Calculated properties

lithium–gold neutral-atom pair in isolation, zero of energy at infinitely separated atoms, lowest electronic state obtained by scalar-relativistic MP2 (remark: not checked against measurements) -> interaction energy (0.125 Å apart) 9757.4 eV, interaction energy (0.15 Å apart) 6924.8 eV, interaction energy (0.2 Å apart) 3827.8 eV, interaction energy (0.25 Å apart) 2346.8 eV, interaction energy (0.3 Å apart) 1545.8 eV, interaction energy (0.35 Å apart) 1059.5 eV
aluminum–ruthenium neutral-atom pair in isolation, zero of energy at infinitely separated atoms, lowest electronic state obtained by scalar-relativistic PBE0 (remark: not checked against measurements) -> interaction energy (0.5 Å apart) 1091.6 eV, interaction energy (0.6 Å apart) 617.9 eV, interaction energy (0.7 Å apart) 376.0 eV, interaction energy (0.8 Å apart) 236.8 eV, interaction energy (0.9 Å apart) 150.6 eV, interaction energy (1 Å apart) 94.65 eV
lithium–aluminum neutral-atom pair in isolation, zero of energy at infinitely separated atoms, lowest electronic state obtained by scalar-relativistic LDA (remark: not checked against measurements) -> interaction energy (0.05 Å apart) 8102.5 eV, interaction energy (0.07 Å apart) 5201.1 eV, interaction energy (0.1 Å apart) 3123.8 eV, interaction energy (0.125 Å apart) 2204.0 eV, interaction energy (0.15 Å apart) 1624.5 eV, interaction energy (0.2 Å apart) 970.4 eV
aluminum–argon neutral-atom pair in isolation, zero of energy at infinitely separated atoms, lowest electronic state obtained by scalar-relativistic CCSD(T) (remark: not checked against measurements; less sure, as one determinant describes the pair poorly) -> interaction energy (0.3 Å apart) 2109.2 eV
magnesium–osmium neutral-atom pair in isolation, zero of energy at infinitely separated atoms, lowest electronic state obtained by scalar-relativistic Hartree-Fock (remark: not checked against measurements; lacks spin-orbit coupling, which matters here) -> interaction energy (1.5 Å apart) 15.31 eV, interaction energy (1.6 Å apart) 10.57 eV, interaction energy (1.8 Å apart) 5.045 eV, interaction energy (2 Å apart) 2.256 eV, interaction energy (2.2 Å apart) 0.891 eV, interaction energy (2.4 Å apart) 0.316 eV
magnesium–manganese neutral-atom pair in isolation, zero of energy at infinitely separated atoms, lowest electronic state obtained by scalar-relativistic ωB97M-V (remark: not checked against measurements) -> interaction energy (0.15 Å apart) 10316.5 eV, interaction energy (0.2 Å apart) 5880.0 eV, interaction energy (0.25 Å apart) 3710.1 eV, interaction energy (0.3 Å apart) 2523.2 eV, interaction energy (0.35 Å apart) 1714.4 eV, interaction energy (0.4 Å apart) 1185.8 eV
bromine–barium neutral-atom pair in isolation, zero of energy at infinitely separated atoms, lowest electronic state obtained by scalar-relativistic CCSD(T) (remark: not checked against measurements; less sure, as one determinant describes the pair poorly) -> interaction energy (0.7 Å apart) 962.8 eV, interaction energy (1.4 Å apart) 58.87 eV
tin–antimony neutral-atom pair in isolation, zero of energy at infinitely separated atoms, lowest electronic state obtained by scalar-relativistic Hartree-Fock (remark: not checked against measurements) -> interaction energy (0.35 Å apart) 9412.8 eV, interaction energy (0.4 Å apart) 6570.3 eV, interaction energy (0.45 Å apart) 4785.0 eV, interaction energy (0.5 Å apart) 3564.6 eV, interaction energy (0.6 Å apart) 2031.0 eV, interaction energy (0.7 Å apart) 1187.9 eV
magnesium–cadmium neutral-atom pair in isolation, zero of energy at infinitely separated atoms, lowest electronic state obtained by scalar-relativistic PBE0 (remark: not checked against measurements) -> interaction energy (0.2 Å apart) 10387.9 eV, interaction energy (0.25 Å apart) 6380.8 eV, interaction energy (0.3 Å apart) 4206.1 eV, interaction energy (0.35 Å apart) 2935.7 eV, interaction energy (0.4 Å apart) 2098.9 eV, interaction energy (0.45 Å apart) 1512.0 eV
an isolated pair of neutral Zn and Sr atoms, lowest electronic state found, relative to the separate atoms by scalar-relativistic LDA (remark: not checked against measurements) -> interaction energy (0.6 Å apart) 1025.7 eV, interaction energy (0.7 Å apart) 564.7 eV, interaction energy (0.8 Å apart) 324.9 eV, interaction energy (0.9 Å apart) 197.8 eV, interaction energy (1 Å apart) 125.8 eV, interaction energy (1.1 Å apart) 82.24 eV
an isolated pair of neutral Ti and Hf atoms, lowest electronic state found, relative to the separate atoms by scalar-relativistic ωB97M-V (remark: not checked against measurements) -> interaction energy (0.7 Å apart) 621.2 eV, interaction energy (0.8 Å apart) 361.5 eV, interaction energy (0.9 Å apart) 213.9 eV
vanadium–tellurium neutral-atom pair in isolation, zero of energy at infinitely separated atoms, lowest electronic state obtained by scalar-relativistic ωB97M-V (remark: not checked against measurements) -> interaction energy (1.3 Å apart) 49.42 eV, interaction energy (1.4 Å apart) 32.57 eV, interaction energy (1.5 Å apart) 21.00 eV, interaction energy (1.6 Å apart) 13.02 eV, interaction energy (1.8 Å apart) 3.621 eV, interaction energy (2 Å apart) -0.675 eV
hydrogen–platinum neutral-atom pair in isolation, zero of energy at infinitely separated atoms, lowest electronic state obtained by scalar-relativistic LDA (remark: not checked against measurements) -> interaction energy (0.3 Å apart) 517.6 eV, interaction energy (0.35 Å apart) 355.8 eV, interaction energy (0.4 Å apart) 251.1 eV
oxygen–molybdenum neutral-atom pair in isolation, zero of energy at infinitely separated atoms, lowest electronic state obtained by scalar-relativistic PBE0 (remark: not checked against measurements) -> interaction energy (1 Å apart) 34.21 eV, interaction energy (1.1 Å apart) 17.11 eV, interaction energy (1.2 Å apart) 6.984 eV, interaction energy (1.3 Å apart) 1.001 eV, interaction energy (1.4 Å apart) -2.355 eV, interaction energy (1.5 Å apart) -3.997 eV
selenium–tin neutral-atom pair in isolation, zero of energy at infinitely separated atoms, lowest electronic state obtained by scalar-relativistic r2SCAN (remark: not checked against measurements) -> interaction energy (0.7 Å apart) 834.6 eV, interaction energy (0.8 Å apart) 510.0 eV, interaction energy (0.9 Å apart) 310.8 eV, interaction energy (1 Å apart) 192.2 eV, interaction energy (1.1 Å apart) 121.5 eV, interaction energy (1.2 Å apart) 78.11 eV
palladium–iridium neutral-atom pair in isolation, zero of energy at infinitely separated atoms, lowest electronic state obtained by scalar-relativistic CCSD(T) (remark: not checked against measurements; lacks spin-orbit coupling, which matters here) -> interaction energy (1.1 Å apart) 156.9 eV, interaction energy (1.2 Å apart) 97.94 eV, interaction energy (1.3 Å apart) 61.41 eV, interaction energy (1.4 Å apart) 37.81 eV, interaction energy (1.5 Å apart) 22.84 eV, interaction energy (1.6 Å apart) 13.41 eV